Simulation summary

[MACE-MPA-0 (machine-learned potential)] Ti5Cu2Ni (I4/mmm): K0 = 122 GPa